Calculated properties

| crystal | symmetry | system | method | remark | result | expt. |
|---|---|---|---|---|---|---|
| rhombohedral WSnS₂Se₂ | R3m | - | r²SCAN+D3(BJ) | - | density of states within about 0.2 eV of the Fermi level 0.137 states/eV per atom | - |
| monoclinic In₃AsSb₂ | Cm | - | PBEsol | - | density of states within about 0.2 eV of the Fermi level 0.398 states/eV per atom | - |
| hexagonal AgCuIn₂ | P6̄m2 | same cell size and shape as PdCuIn₂ | HSE06 | - | density of states within about 0.2 eV of the Fermi level 0.239 states/eV per atom; mean Fermi velocity 12.19 10⁵ m/s | - |
| tetragonal Zr₂CoNiBi₂ | P4̄m2 | - | WC | - | density of states within about 0.2 eV of the Fermi level 0.486 states/eV per atom | - |
| Mg6SnAl | P4/mmm | +1% biaxial strain in the (100) plane | PBEsol | - | density of states within about 0.2 eV of the Fermi level 0.426 states/eV per atom; energy relative to the unstrained cell 1.339 meV/atom; mean in-plane stress, positive in tension 0.836 GPa | - |
| cubic LaO₂ | Fm3̄m | - | LDA | - | density of states within about 0.2 eV of the Fermi level 1.694 states/eV per atom; mean Fermi velocity 1.838 10⁵ m/s | - |
| rhombohedral Hf₂In₂C | R3̄m | - | LDA | - | density of states within about 0.2 eV of the Fermi level 0.378 states/eV per atom | - |
| hcp Mg | P6₃/mmc | biaxially strained by +2% in the (0001) plane | PBEsol | doubtful | density of states within about 0.2 eV of the Fermi level 0.392 states/eV per atom | - |
| tetragonal BeSnGe₂As₄ | I4̄2m | - | r2SCAN | - | density of states within about 0.2 eV of the Fermi level 0.413 states/eV per atom | - |
| hexagonal V₂MoSe₄Te₂ | P6̄m2 | - | LDA | doubtful: the smearing may have much effect on the result | density of states within about 0.2 eV of the Fermi level 0.707 states/eV per atom; spin polarisation near the Fermi level -14.68 %; largest spin moment on one atom 0.438 μB | - |
| monoclinic Co₃Ni₃Cu | Cm | - | HISS | - | density of states within about 0.2 eV of the Fermi level 0.265 states/eV per atom; spin polarisation near the Fermi level -21.50 %; largest spin moment on one atom 2.151 μB | - |
| tetragonal TaAsSe | P4/nmm | same cell size and shape as UAsSe | PBEsol+SOC | - | density of states within about 0.2 eV of the Fermi level 0.744 states/eV per atom | - |
| hexagonal NbS₂ | P6̄m2 | pressure: 4 GPa | HSE03 | - | density of states within about 0.2 eV of the Fermi level 0.725 states/eV per atom; mean Fermi velocity 3.501 10⁵ m/s | - |
| CuPt-ordered In₂AsSb | - | pressure: 2 GPa | PBEsol | - | density of states within about 0.2 eV of the Fermi level 0.035 states/eV per atom | - |
| trigonal BaMgCu₂P₂ | P3̄m1 | - | r2SCAN | - | density of states within about 0.2 eV of the Fermi level 0.076 states/eV per atom | - |
| tetragonal MgTaRu₂ | P4/mmm | - | HISS+SOC | - | density of states within about 0.2 eV of the Fermi level 0.379 states/eV per atom; mean Fermi velocity 6.313 10⁵ m/s | - |
| ZrAg5 | P4/mmm | - | LDA | - | density of states within about 0.2 eV of the Fermi level 0.429 states/eV per atom | - |
| cubic Mg₂NiCd | Fm3̄m | - | HSE06 | - | density of states within about 0.2 eV of the Fermi level 0.305 states/eV per atom; mean Fermi velocity 11.15 10⁵ m/s; shear modulus (Hill average) 25.69 GPa; Young's modulus (Hill average) 68.50 GPa; elastic constant C11 80.49 GPa; elastic constant C12 62.56 GPa | - |
| cubic W | Pm3̄n | - | PBEsol | - | density of states within about 0.2 eV of the Fermi level 0.363 states/eV per atom; shear modulus (Hill average) 143.3 GPa; Young's modulus (Hill average) 373.6 GPa; elastic constant C11 622.3 GPa; elastic constant C12 165.2 GPa; elastic constant C44 103.8 GPa | W (bcc, Im-3m): shear modulus = 161 GPa, Young's modulus = 410 GPa (293 K) |
| trigonal Mn₂Pt₅Co | P3m1 | - | MS0 | - | density of states within about 0.2 eV of the Fermi level 0.658 states/eV per atom; spin polarisation near the Fermi level 29.45 %; largest spin moment on one atom 3.989 μB | - |
| 2H-TaS2 | P63/mmc | +2.4% uniaxial strain along [1-100], other dimensions held | rVV10 | - | density of states within about 0.2 eV of the Fermi level 0.861 states/eV per atom; energy relative to the unstrained cell 6.710 meV/atom; uniaxial stress, positive in tension 4.271 GPa | - |
| cubic Pd₇Ge | Fm3̄m | - | r2SCAN | - | density of states within about 0.2 eV of the Fermi level 1.238 states/eV per atom; shear modulus (Hill average) 40.33 GPa; Young's modulus (Hill average) 112.7 GPa; elastic constant C11 212.1 GPa; elastic constant C12 169.8 GPa; elastic constant C44 62.02 GPa | - |
| tetragonal Mg₄Sc₅Ni | P4/mmm | - | OFR2 | - | density of states within about 0.2 eV of the Fermi level 0.939 states/eV per atom | - |
| tetragonal Nb₂MnFeIr₂Al₂ | P4̄m2 | biaxially strained by +1.5% in the (001) plane | HISS | doubtful: the cells may be in different spin or electronic states, so their differences needn't come from the stated change | density of states within about 0.2 eV of the Fermi level 0.123 states/eV per atom; spin polarisation near the Fermi level 97.80 %; largest spin moment on one atom 1.874 μB | - |